DFT results

| formula | case | theory | remark | result |
|---|---|---|---|---|
| gaseous PMe3 | name: trimethylphosphine | r2SCAN-D4//ωB97X-D3(BJ) | not checked against measurements | adiabatic ionization energy 7.51 eV |
| gaseous Sc(OMe) | name: methoxoscandium | r2SCAN-D4//ωB97X-D3(BJ) | not checked against measurements | adiabatic ionization energy 5.88 eV; vertical electron affinity EA_v 0.39 eV; EA (adiabatic) 0.50 eV; vertical photodetachment energy of the anion 0.62 eV |
| gaseous S(NMe2) | name: (dimethylamido)sulfur | ωB97M-V//ωB97X-D3(BJ) | not checked against measurements | adiabatic ionization energy 7.71 eV |
| gaseous GeClBr3 | name: tribromochlorogermane | r2SCAN-D4//ωB97X-D3(BJ) | not checked against measurements | adiabatic ionization energy 10.19 eV; vertical electron affinity EA_v 1.30 eV; EA (adiabatic) 2.38 eV; vertical photodetachment energy of the anion 3.46 eV |
| gaseous Co(CO)3 | name: tricarbonylcobalt | B2GP-PLYP-D3(BJ)//ωB97X-D3(BJ) | this method's mean absolute error is over its lab check's limit; spin-contaminated | adiabatic ionization energy 6.99 eV |
| gaseous AlH(OH)2 | name: hydridodihydroxoaluminium | r2SCAN-D4//ωB97X-D3(BJ) | not checked against measurements; a structure keeps a stray imaginary mode | adiabatic ionization energy 10.37 eV |
| gaseous NiO2 | name: nickel dioxide | CCSD(T)//ωB97X-D3(BJ) | a ground state's spin is unsure | adiabatic ionization energy 10.49 eV |
| gaseous ScF2 | name: scandium difluoride | ωB97M-V//ωB97X-D3(BJ) | - | adiabatic ionization energy 6.98 eV |